Calculated properties

FeRhCo2 [I-4m2], (100) surface, 7.2 Å film by GGA-PBEsol -> work function 4.8 eV
TaOsSb(110) surface [F-43m, #216], thickness t = 8.7 Å by r2SCAN meta-GGA -> work function 4.3 eV
MoCrC [P3m1], (11-20) surface, 7.3 Å film by DFT-LDA -> work function 4.4 eV
CuIn5(100) surface [I4/mcm, #140], thickness t = 3.5 Å by HSE06 hybrid DFT (remark: doubtful) -> work function 4.0 eV
ordered PdGe0.5Si0.5(100) surface [P2_1, #4], thickness t = 9.8 Å by r²SCAN+rVV10 -> work function 4.7 eV
MoZn3(111) surface [Pm-3m, #221], thickness t = 8.8 Å by HSE06 hybrid DFT -> work function 4.5 eV
ScNi5Al4(110) surface [P4/mmm, #123], thickness t = 4.1 Å by DFT-LDA -> work function 4.4 eV
LuAu3(100) surface [Pmmn, #59], thickness t = 4.9 Å by HISS+SOC -> work function 4.4 eV